Simulation summary

Formula  Space group  Method  Remark  Computed largest spacing between adjacent energy levels near the Fermi level [eV]  Computed E_LUMO − E_HOMO [eV]
hexagonal WMo2VTe8  P-6m2, no. 187  B1WC  doubtful  0.738  0.738